Computed values

[r²SCAN+rVV10] R-3c AlF3(11-20) on monolayer WSe2 (remark: an idealized interface; this method failed its lab check): inverse interface capacitance 1/Ci (ions relaxed) = 13.0 m²/F, extra SiO₂-equivalent thickness with electronic and lattice screening = 4.5 angstrom
[r²SCAN+rVV10] film of orthorhombic Ti3B4(001) on tetragonal CuAl2(101): work of separation (WoS) = 2.95 J m⁻², d_min (film–substrate) = 2.27 angstrom, contact potential difference = -0.72 eV